cesium selenide, slab model of the (010) surface, thickness of about 10 Å, with substitution of the outermost Cs by K; DFT-LDA; electron affinity: 1.83 eV